Computed values

When interstitial H in amorphous In-Zn oxide (In:Zn = 5:1) (174-atom sample no. 3) is calculated with HISS + transition-state theory with r²SCAN prefactors (remark: a learned potential made the glass; the activation energy is too high, to judge by measurements; corrected for the glass's own relaxation), the log₁₀(D / cm² s⁻¹) in charge state +1 at 100 °C is -16.7, the log₁₀(D / cm² s⁻¹) in charge state +1 at 200 °C is -13.4, the log₁₀(D / cm² s⁻¹) in charge state +1 at 300 °C is -11.3 and the log₁₀(D / cm² s⁻¹) in charge state +1 at 400 °C is -9.8.
When O vacancy in amorphous In–Ga–Zn–O with a cation ratio In:Ga:Zn of 5:1:3 (sample #4, 168 atoms) is calculated with HSE06 + transition-state theory with r²SCAN prefactors (remark: a learned potential made the glass; not checked against measurements; corrected for the glass's own relaxation), the log₁₀(D / cm² s⁻¹) in charge state +2 at 100 °C is -24.6, the log₁₀(D / cm² s⁻¹) in charge state +2 at 200 °C is -19.6, the log₁₀(D / cm² s⁻¹) in charge state +2 at 300 °C is -16.4 and the log₁₀(D / cm² s⁻¹) in charge state +2 at 400 °C is -14.2.
When O vacancy in low-density a-InGaZnO4 (density 5.24 g/cm³) (sample #8, 168 atoms) is calculated with r²SCAN + transition-state theory (remark: a learned potential made the glass; not checked against measurements), the log10 defect diffusivity (cm²/s), 100 °C, E_F at conduction band minimum, trapping at q = 0 is -23.1, the log10 defect diffusivity (cm²/s), 200 °C, E_F at conduction band minimum, trapping at q = 0 is -18.4, the log10 defect diffusivity (cm²/s), 300 °C, E_F at conduction band minimum, trapping at q = 0 is -15.3 and the log10 defect diffusivity (cm²/s), 400 °C, E_F at conduction band minimum, trapping at q = 0 is -13.2.
We ran r²SCAN + transition-state theory on an O vacancy in amorphous Ga-Zn oxide (Ga:Zn = 5:1) (174-atom sample no. 3) (remark: a learned potential made the glass; not checked against measurements; corrected for the glass's own relaxation) and found that its log₁₀(D / cm² s⁻¹) in charge state +2 at 100 °C is -21.5, its log₁₀(D / cm² s⁻¹) in charge state +2 at 200 °C is -17.2, its log₁₀(D / cm² s⁻¹) in charge state +2 at 300 °C is -14.5 and its log₁₀(D / cm² s⁻¹) in charge state +2 at 400 °C is -12.5.